Simulation summary

OSG (SiCOH) with one methyl group per three Si atoms (modeled as Si<sub>30</sub>C<sub>10</sub>O<sub>55</sub>H<sub>30</sub>), reaction Si-O + CH3OH → Si-OCH3 + H-O of one molecule with one Si-O bond, at one 1.63 Å bond picked for a low transition state, with the attacked Si bonded to 4 O, and the leaving O to 2 Si at an angle of 126° to the bond, in the product by r²SCAN+rVV10 (remark: the glass is a bond-switching model) -> Si–O distance (attacked atom to leaving atom) 2.73 angstrom, interatomic distance from the attacked Si center to the O of the reacting molecule 1.64 angstrom, interatomic distance between the reacting molecule's O and the migrating H 1.64 angstrom, interatomic distance between the departing O and the migrating H 0.98 angstrom
low-density amorphous form of SiO<sub>2</sub>, reaction Si-O + HCl → Si-Cl + H-O of one molecule with one Si-O bond, at one 1.62 Å bond picked for a low transition state, with the attacked Si bonded to 4 O, and the leaving O to 2 Si at an angle of 129° to the bond, with the molecule beside it, before it reacts by r²SCAN+rVV10 (remark: the glass is a bond-switching model) -> Si–O distance (attacked atom to leaving atom) 1.62 angstrom, interatomic distance from the attacked Si center to the Cl of the reacting molecule 3.52 angstrom, interatomic distance between the reacting molecule's Cl and the migrating H 1.29 angstrom, interatomic distance between the departing O and the migrating H 3.73 angstrom
a-La<sub>2</sub>Si<sub>2</sub>O<sub>7</sub>, reaction Si-O + NH3 → Si-NH2 + H-O of one molecule with one Si-O bond, at one 1.71 Å bond picked as typical, with the attacked Si bonded to 4 O, and the leaving O to 2 Si and 1 La at angles of 88° and 127° to the bond, with the molecule beside it, before it reacts by r²SCAN+rVV10 (remark: a learned potential made the glass; other bonds change too) -> Si–O distance (attacked atom to leaving atom) 1.70 angstrom, interatomic distance from the attacked Si center to the N of the reacting molecule 3.43 angstrom, interatomic distance between the reacting molecule's N and the migrating H 1.02 angstrom, interatomic distance between the departing O and the migrating H 2.28 angstrom